DFT-r2SCAN run on Ba4CoFe3O11 (I4mm) finished: ρ = 6.32 g/cm³, E_coh = 5.25 eV atom⁻¹
r2SCAN+rVV10 run on CoPSe (P2₁3) finished: average volume per atom = 14.4 Å³ per atom
the learned potential PET-MAD, at its own relaxed structure and not DFT's run on Si₃As₄ (P4̄3m) finished: MLIP-relaxed volume = 21.92 Å³ per atom, ML-potential energy of formation for structures optimised with the same potential = -0.027 eV atom⁻¹, machine-learned force field energy above the hull of competing phases at MLFF-optimised geometries = 82 meV per atom
r2SCAN+rVV10 run on Cu₂GeTeI₂ (P3m1) finished: ρ = 5.76 g/cm³, signed distance to the hull of all other phases (positive above) = 85 meV per atom, E_coh = 3.06 eV atom⁻¹
r2SCAN+rVV10 run on Fe₄KAsTe₃ (Amm2) finished: average volume per atom = 26.7 Å³ per atom
DFT-r2SCAN run on ZnIr₂Tb₂ (Immm) finished: formation energy from the elements = -0.87 eV atom⁻¹
DFT-r2SCAN run on Co₂Ba₇O₁₀ (I4/mmm) finished: ρ = 6.08 g/cm³, E_coh = 5.15 eV atom⁻¹
DFT-r2SCAN run on A15 Nb₃Te finished: average volume per atom = 18.3 Å³ per atom